Simulation summary

tetragonal Y₂Ni₃RhAs₄ (P4̄m2); r²SCAN (remark: metallic, and in good metals electrons carry most of the heat); Pugh ratio (K/G) 3.12; vl 5.06 km/s; transverse acoustic velocity 2.40 km/s; average acoustic velocity 2.70 km/s; θD 317 K; minimum lattice thermal conductivity 0.85 W/(m K)
tetragonal NbGa₂Al (I4/mmm); r²SCAN; Ga–Ga nearest-neighbor distance 2.69 Å; nearest-neighbour Nb–Al distance 2.69 Å
orthorhombic BaCuTe₂O₇ (Ama2); HSE06; computed smallest direct gap 3.75 eV; computed E_gap with SO coupling 3.64 eV
Sb2Se (P2/m); r2SCAN+rVV10; EFG tensor eigenvalue Vzz for Se -9.24 ×10²¹ V/m²; ηQ(Se) 0.46
Pd3Pt3Sn2 (Pmmm); r²SCAN; nearest-neighbour Pt–Sn distance 2.82 Å; Pd–Pd nearest-neighbor distance 2.83 Å; nearest-neighbour Pd–Pt distance 2.83 Å; nearest-neighbour Pd–Sn distance 2.83 Å
orthorhombic RbLuHgS₃ (Cmcm); r2SCAN+rVV10; formation energy per atom -1.45 eV per atom
orthorhombic Y₂Ga₃Si (Pmm2); r²SCAN; formation energy per atom -0.76 eV per atom
monoclinic La₅Te₅S₂ (C2/m); r2SCAN+rVV10; Drude plasma frequency 1.64 eV; r.m.s. Fermi speed 4.37 ×10⁵ m/s; ρ0 × λ 81.6 ×10⁻¹⁶ Ω m²; lowest plasma frequency ωp 0.94 eV; largest principal value of ωp 2.32 eV; ρ0λ along the best axis 41.8 ×10⁻¹⁶ Ω m²
YScMg4 (F-43m); r²SCAN; mean atomic volume 24.8 Å^3/atom
triclinic C₉H₁₄Br₄ (P1̄); r2SCAN+rVV10 shifted to the HSE06 gap; n∞ 1.77; ε∞ 3.12; refractive index at a wavelength of 589 nm 1.79; Δn(λ → ∞) 0.111; birefringence at 589 nm 0.120; νd 41
orthorhombic Sc₈Ru₂Pt (Imm2); r²SCAN; mean atomic volume 20.2 Å^3/atom
orthorhombic MgHfSe₃ (Cmc2₁); r2SCAN+rVV10; average Bader volume per Mg atom 6.0 Å³; average Bader volume per Hf atom 13.6 Å³; average Bader volume per Se atom 34.2 Å³